Calculated properties

uncovered Pt(111) surface, reaction InMe3 → InMe2* + Me* (dissociative adsorption), 1.07 nm² cell by r2SCAN+rVV10 (remark: its electronic state is in doubt) → ZPE correction to the reaction energy, separated reactants → product 0.05 eV
hydroxylated alpha-phase Al2O3(1-102) carrying 4.1 on-top OH and 4.1 bridging OH per nm², etch step *Al + *OH + HF(g) → *Al-F + H2O(g) (HF turning OH into H2O), 1.22 nm² cell by r2SCAN+rVV10 → ZPE contribution to the overall reaction energy (reactants and products both separated) 0.02 eV